First-principles data

r2SCAN on r2SCAN+rVV10 geometries gives a C atom (bonded to 3 H and C; 1.6 Å above the adsorbate-free surface's top heavy atom) of intact adsorbed Hf(NEt2)4 on monoclinic HfO2(-111) hydroxylated to 2.3 bridged and 2.3 terminal OH groups/nm² (θ = 0.57 nm⁻²) (remark: at best metastable, as a reacted form is lower) a Bader charge of C (ground state) of 0.07 e, a Bader charge of C (with the core hole, counting its charge) of -1.10 e and an adsorbate's gain of Bader electrons with the core hole (which overstates the charge transfer) of 0.10.